Calculated properties

HSE06 (partly with r2SCAN force constants) + T-matrix and Boltzmann transport gives Ba on the Si site in 3C-SiC (q = +2, 2S = 4, no scattering by free electrons or holes) (remark: the same calculation in r2SCAN missed its lab check on dopants that give free carriers; the defect's scattering is probably a little low; leaves out scattering by the defect's spin or reorientation; may not be converged in the phonon mesh; rough, as it's largely extrapolated to long waves) a κph (T = 300 K, n_def = 1 × 10²¹ cm⁻³) of 46.5 W/(m·K). PBEsol (partly with r2SCAN force constants) + T-matrix and Boltzmann transport gives P on the Al site in α-Al₂O₃ [R3̄c] (isotropic average, with 1e20 neutral defects per cm³) (remark: the same calculation in r2SCAN missed its lab check) a κL (300 K, defect mass perturbation only) of 36.4 W/(m·K) and a lattice thermal conductivity at 300 K with defect scattering from force-constant changes only of 29.0 W/(m·K). r2SCAN + T-matrix and Boltzmann transport gives Co on a lattice site in cubic diamond (C) (net charge +1 per defect, number density 1 x 10^20/cm^3, scattering by free charge carriers excluded) (remark: this method missed its lab check on dopants that give free carriers) a LTC at 300 K with a 20 nm boundary MFP of 63.9 W/(m·K), a LTC at 300 K with a 100 nm boundary MFP of 177 W/(m·K) and a LTC at 300 K with a 1000 nm boundary MFP of 348 W/(m·K).